SrCaIrAuIn4 in P1; PET-OMat-S (machine-learned potential); B0 56 GPa
Cu21SiGe2 in Immm; PET-MAD-S 1.6 (machine-learned potential); B0 132 GPa
Lu4PdAuCu2 in Pm; PBEsol; B0 93 GPa
IrAlF6 in R-3, no. 148; PBEsol; B0 47 GPa
BaLa3 in P4/mmm, no. 123; PBEsol; B0 20 GPa
GaAl3P3Bi in R3m, no. 160; HISS; B0 81 GPa
Al4SeS3Cl4 in P3m1, no. 156; PET-MAD-S 1.6+D3(BJ) (machine-learned potential); B0 29 GPa
Cd3HgZnS5 in R3m, no. 160; Stillinger-Weber (force field); B0 70 GPa